{"formula": "hydroxylated (111) surface of bixbyite-type In2O3 with a bridging OH coverage of 3.4 nm⁻²", "case": "surface In atom (bonded to 5 O, and to N of the adsorbate; 1.1 Å below the adsorbate-free surface's top heavy atom; one of 2 alike) beside the adsorbed product of the step O-H* + Ti(NMe2)4 → O-Ti(NMe2)3* + HNMe2, coverage 0.56 per nm²", "xc": "PBEsol ΔSCF on r2SCAN+rVV10 geometries", "remark": "its lab check passed, but had no case like this; the product may have lower forms", "core-level In 3d5/2 binding-energy shift (relative to the substrate's own line) [eV]": -0.12}